an O vacancy in amorphous In-Ga-Zn oxide (In:Ga:Zn = 3:2:1), 174-atom sample no. 7; HISS + transition-state theory with r2SCAN prefactors (remark: a learned potential made the glass; not checked against measurements); log10 of the defect's diffusivity in cm²/s (charge +2, at 100 °C): -19.2; log10 of the defect's diffusivity in cm²/s (charge +2, at 200 °C): -15.4; log10 of the defect's diffusivity in cm²/s (charge +2, at 300 °C): -13.0; log10 of the defect's diffusivity in cm²/s (charge +2, at 400 °C): -11.4
amorphous indium gallium zinc oxide (In:Ga:Zn = 1:3:6 in atomic ratio) with interstitial hydrogen, 154-atom sample no. 7; HISS + transition-state theory with r2SCAN prefactors (remark: a learned potential made the glass; the activation energy is too high, to judge by measurements); log10 of the defect's diffusivity in cm²/s (at 100 °C, Fermi level at the conduction band minimum, with trapping at charge -1): -19.8; log10 of the defect's diffusivity in cm²/s (at 200 °C, Fermi level at the conduction band minimum, with trapping at charge -1): -15.9; log10 of the defect's diffusivity in cm²/s (at 300 °C, Fermi level at the conduction band minimum, with trapping at charge -1): -13.3; log10 of the defect's diffusivity in cm²/s (at 400 °C, Fermi level at the conduction band minimum, with trapping at charge -1): -11.5
an O vacancy in amorphous Ga2O3, 180-atom sample no. 4; DD-PBE0 + transition-state theory with r2SCAN prefactors (remark: a learned potential made the glass; not checked against measurements; corrected for the glass's own relaxation; a lower path may be missing); log10 of the defect's diffusivity in cm²/s (charge +2, at 100 °C): -23.7; log10 of the defect's diffusivity in cm²/s (charge +2, at 200 °C): -18.8; log10 of the defect's diffusivity in cm²/s (charge +2, at 300 °C): -15.6; log10 of the defect's diffusivity in cm²/s (charge +2, at 400 °C): -13.3
amorphous indium gallium zinc oxide (In:Ga:Zn = 2:1:2 in atomic ratio) with interstitial hydrogen, 161-atom sample no. 2; r2SCAN + transition-state theory (remark: a learned potential made the glass; the activation energy is too high, to judge by measurements); log10 of the defect's diffusivity in cm²/s (charge +1, at 100 °C): -20.2; log10 of the defect's diffusivity in cm²/s (charge +1, at 200 °C): -16.2; log10 of the defect's diffusivity in cm²/s (charge +1, at 300 °C): -13.5; log10 of the defect's diffusivity in cm²/s (charge +1, at 400 °C): -11.6
oxygen vacancy in amorphous In–Ga–Zn–O (In:Ga:Zn = 2:1:1), mean over samples; DD-PBE0 + transition-state theory with r2SCAN prefactors (remark: a learned potential made the glass; not checked against measurements); log10 of the defect's diffusivity in cm²/s (at 100 °C, Fermi level at the conduction band minimum, with trapping at charge 0): -21.2; log10 of the defect's diffusivity in cm²/s (at 200 °C, Fermi level at the conduction band minimum, with trapping at charge 0): -16.9; log10 of the defect's diffusivity in cm²/s (at 300 °C, Fermi level at the conduction band minimum, with trapping at charge 0): -14.2; log10 of the defect's diffusivity in cm²/s (at 400 °C, Fermi level at the conduction band minimum, with trapping at charge 0): -12.3
oxygen vacancy in amorphous In–Zn–O (In:Zn = 1:5), 150-atom sample no. 6; HSE06 (relaxed in HSE06) + transition-state theory with r2SCAN prefactors (remark: a learned potential made the glass; not checked against measurements); log10 of the defect's diffusivity in cm²/s (at 100 °C, Fermi level at the conduction band minimum, with trapping at charge 0): -16.4; log10 of the defect's diffusivity in cm²/s (at 200 °C, Fermi level at the conduction band minimum, with trapping at charge 0): -13.3; log10 of the defect's diffusivity in cm²/s (at 300 °C, Fermi level at the conduction band minimum, with trapping at charge 0): -11.3; log10 of the defect's diffusivity in cm²/s (at 400 °C, Fermi level at the conduction band minimum, with trapping at charge 0): -10.0
H at an interstitial site in amorphous Ga-Zn oxide (Ga:Zn = 2:1 at. ratio), 168-atom sample no. 2; HSE06 + transition-state theory with r2SCAN prefactors (remark: a learned potential made the glass; the activation energy is too high, to judge by measurements); log10 of the defect's diffusivity in cm²/s (at 100 °C, Fermi level at the conduction band minimum, with trapping at charge -1): -17.4; log10 of the defect's diffusivity in cm²/s (at 200 °C, Fermi level at the conduction band minimum, with trapping at charge -1): -14.0; log10 of the defect's diffusivity in cm²/s (at 300 °C, Fermi level at the conduction band minimum, with trapping at charge -1): -11.8; log10 of the defect's diffusivity in cm²/s (at 400 °C, Fermi level at the conduction band minimum, with trapping at charge -1): -10.3
H at an interstitial site in amorphous In-Ga oxide (In:Ga = 1:2 at. ratio), 180-atom sample no. 2; HSE06 + transition-state theory with r2SCAN prefactors (remark: a learned potential made the glass; the activation energy is too high, to judge by measurements); log10 of the defect's diffusivity in cm²/s (at 100 °C, Fermi level at the conduction band minimum, with trapping at charge -1): -18.3; log10 of the defect's diffusivity in cm²/s (at 200 °C, Fermi level at the conduction band minimum, with trapping at charge -1): -14.7; log10 of the defect's diffusivity in cm²/s (at 300 °C, Fermi level at the conduction band minimum, with trapping at charge -1): -12.4; log10 of the defect's diffusivity in cm²/s (at 400 °C, Fermi level at the conduction band minimum, with trapping at charge -1): -10.8